First-principles data

Compound	Symmetry	Functional	Bulk modulus [GPa]
Na$_{2}$PH	I4mm, No. 107	PET-OMAD-S (machine-learned potential)	23
Sn$_{2}$Ca	P$\bar{3}$m1, No. 164	vdW-DF2	31
NiRuMo$_{2}$	Cmmm, No. 65	DFT-PBEsol	283
SnCdK$_{2}$Cl$_{6}$	R$\bar{3}$, No. 148	PET-OMAD-S (machine-learned potential)	27
Sc4Au3In	R-3m	PET-OMat-S (machine-learned potential)	90
NbYO$_{4}$	Cmmm, No. 65	MACE-MPA-0 (machine-learned potential)	161
ZrLa$_{2}$SrO$_{6}$	R$\bar{3}$, No. 148	SevenNet-l3i5 (machine-learned potential)	92
Sc$_{4}$La	I4/mmm, No. 139	DFT-PBEsol	48
AlGaPdRu	F$\bar{4}$3m, No. 216	DFT-PBEsol	199
Cd$_{3}$Te$_{2}$Cl$_{2}$	I2$_{1}$3, No. 199	PET-MAD-S 1.6 (machine-learned potential)	14
MgNa$_{2}$SbH	P4/mmm, No. 123	PET-MAD-S 1.6 (machine-learned potential)	33
PbPt$_{3}$Ti$_{3}$Si$_{2}$	Imm2, No. 44	DFT-PBEsol	161
Hf2Mo3VC6	P3m1	DFT-PBEsol	313
AuBa$_{2}$Sb	P4/mmm, No. 123	DFT-PBEsol	36
GaAlPBi	P3m1, No. 156	DFT-PBEsol	57
SnPbLa$_{2}$O$_{6}$	R$\bar{3}$, No. 148	PET-MAD-S 1.6 (machine-learned potential)	91
AgAuIn2Te4	Fmm2	DFT-PBEsol	17
BiAsTa₂O₈	P-1	DFT-PBEsol	77
Ta$_{8}$Si$_{3}$Ge	P422, No. 89	DFT-HSE06	230
WScSr$_{2}$S$_{3}$O$_{3}$	Cm, No. 8	DFT-PBEsol	98
PbPdF$_{6}$	R$\bar{3}$, No. 148	PET-MAD-S 1.6+D3(BJ) (machine-learned potential)	28
In$_{6}$NP$_{4}$As	R3, No. 146	DFT-PBEsol	70
Ta3Pd	Cmmm	DFT-PBEsol	216
Sn$_{2}$AuNi$_{5}$	Amm2, No. 38	MACE-MPA-0 (machine-learned potential)	148